Calculated properties

We ran rev-vdW-DF2//r2SCAN+rVV10 on MoO2Cl2 adsorbed on a full inhibitor layer of bis(dimethylamino)dimethylsilane (bound by SiMe2(NMe2)2 + H* → SiC4H12N* + C2H7N; 0.7 per nm²) on methylated a-SiO₂ (SiOCH model) with 2.8 Si-CH₃ and 1.4 OH per nm² (1.45 nm² cell) (remark: not checked against measurements; one patch of a glass that a learned potential made; the slab may have a lower form) and found that its E_ads of the molecule (negative = bound) is -0.43 eV.